Task: estimate the GGA-PBEsol result for Ni$_2$CoAl$_3$ in P3m1, trigonal.
Answer: bulk modulus 145 GPa

Task: estimate the HSE result for V$_2$PdCu in P4/mmm, tetragonal.
Answer: bulk modulus 198 GPa

Task: estimate the GGA-PBEsol result for BaLiBi in P6$_3$/mmc, hexagonal.
Answer: bulk modulus 30 GPa

Task: estimate the SevenNet-0 (machine-learned potential) result for A15 Ti$_3$Ir in Pm$\bar{3}$n, cubic (remark: doubtful: the cell is unstable against strain in DFT).
Answer: bulk modulus 175 GPa